Computed values

According to r2SCAN, Ti4C2As (Cmcm) has an interband part of Im ε(ω) at a photon energy of 3 eV of 16 and an interband part of Im ε(ω) at a photon energy of 5 eV of 10.
According to r2SCAN, WRh$_{8}$ (No. 139) has an interband part of Im ε(ω) at a photon energy of 0.5 eV of 200, an interband part of Im ε(ω) at a photon energy of 0.75 eV of 103, an interband part of Im ε(ω) at a photon energy of 1 eV of 69, an interband part of Im ε(ω) at a photon energy of 1.25 eV of 62, an interband part of Im ε(ω) at a photon energy of 1.5 eV of 51 and an interband part of Im ε(ω) at a photon energy of 2 eV of 42.